DFT results

According to hybrid DFT (HSE06), substitutional Na on the Mg site complexed with H at an interstitial site in MgO (magnesium oxide) (charge -1, spin 1/2, about C3v symmetry, nucleus: Mg with 6 O at 2.05 to 2.11 Å, 3.55 Å from the atom with the most spin, mean of 3 alike) (remark: this charge is never the stable one; the isotropic part lacks core polarization) has a principal ²⁵Mg hyperfine value (smallest in size) of -0.34 MHz, a principal ²⁵Mg hyperfine value (middle in size) of -0.44 MHz and a principal ²⁵Mg hyperfine value (largest in size) of -0.80 MHz.

According to hybrid DFT (HSE06), substitutional Mg on the Si site complexed with substitutional Mg on the Si site in α-quartz silica (charge -1, spin 1/2, about C1 symmetry, nucleus: Mg with 4 O at 1.83 to 2.25 Å, part of the defect, 2.25 Å from the atom with the most spin) (remark: the isotropic part lacks core polarization) has a principal ²⁵Mg hyperfine value (smallest in size) of 1.03 MHz, a principal ²⁵Mg hyperfine value (middle in size) of 1.83 MHz and a principal ²⁵Mg hyperfine value (largest in size) of 1.86 MHz.